Computed values

* tetragonal TaRbO3, temperature: 300: Boltzmann equation in the hybrid HSE06 mean phonon thermal conductivity at room temperature from Boltzmann transport with the HSE06 hybrid functional 8.67 W m⁻¹ K⁻¹, κL along the lowest-κ direction at room temperature (HSE06, BTE) 4.41 W m⁻¹ K⁻¹, ratio of maximum to minimum directional lattice thermal conductivity at room temperature from the Boltzmann transport equation with HSE06 2.45, average phonon linewidth-to-frequency ratio at room temperature from the Boltzmann transport equation with HSE06 2.16 %, relative weight of the Wigner coherence term in κ_lat at room temperature (BTE with the HSE06 hybrid functional) 3.19 %
* GaBe2NiFe2 (space group P4/mmm), (001) facet: DFT-r2SCAN E_vac − EF 4.58 eV
* L21 GaFeCo2: DFT-r2SCAN crystallographic density Dx 8.86 g/cm^3, energy above the convex hull of competing phases -14 meV atom⁻¹, cohesive energy per atom 4.49 eV per atom, density of states at the Fermi level 0.34 per eV per atom
* MgGa4Al3 (space group P4/mmm): DFT-r2SCAN crystallographic density Dx 4.68 g/cm^3, energy above the convex hull of competing phases 101 meV atom⁻¹, density of states at the Fermi level 0.39 per eV per atom
* MnMo2B2 (space group P4/mbm): DFT-r2SCAN net spin moment 0.00 μB/atom
* La3Si6N11 (space group P4bm): DFT-r2SCAN calculated energy gap 3.45 eV
* ZnBeTe2 (space group I-42d), temperature: 300: Boltzmann equation in PET-MAD, on a structure that the potential relaxed and DFT didn't relative coherence contribution to the lattice thermal conductivity at room temperature (BTE, machine-learned potential) 0.77 %, four-phonon scattering rate normalized to the total rate for heat-carrying phonons at room temperature (BTE with MLP force constants) 8.6 %, phonon MFP at 50% of cumulative κL at room temperature from the Boltzmann transport equation with an MLIP 299.3 nm, BTE-calculated a-axis lattice thermal conductivity κL at room temperature using a machine learning potential (MLP) 18.06 W m⁻¹ K⁻¹, lattice thermal conductivity along the b axis at room temperature from the Boltzmann transport equation with a machine-learning potential 18.06 W m⁻¹ K⁻¹, lattice thermal conductivity along [001] at room temperature obtained by solving the BTE with MLIP force constants 16.33 W m⁻¹ K⁻¹
* Ba2OS (space group Pmmn): r²SCAN+rVV10 crystallographic density Dx 4.84 g/cm^3, energy above the convex hull of competing phases 65 meV atom⁻¹, cohesive energy per atom 5.17 eV per atom
* Ag2InAlO4 (space group P-3m1): DFT-HSE06 formation energy -1.45 eV per atom
* W4Sr3BaO4N8 (space group P1): r²SCANh calculated energy gap including spin-orbit interaction 1.88 eV, crystallographic density Dx 8.13 g/cm^3, energy above the convex hull of competing phases 12 meV atom⁻¹
* PdBe2Se3 (space group P4_2/mmc), (101) facet: DFT-r2SCAN surface energy 0.69 J/m²
* Be4CuCoFe2 (space group P4/mmm): DFT-r2SCAN net spin moment 0.00 μB/atom
* MoO2 (space group P6_3/mmc): r²SCAN+rVV10 calculated energy gap 0.73 eV
* Ni2BeGa (space group P4/mmm): DFT-r2SCAN calculated energy gap 0.00 eV
* Al2Yb2O5 (space group Pnma): DFT-HSE06 calculated smallest direct band-gap energy Eg,dir 1.08 eV
* ZnCdSb3As (space group P4_1), (001) facet: DFT-r2SCAN surface energy 0.32 J/m²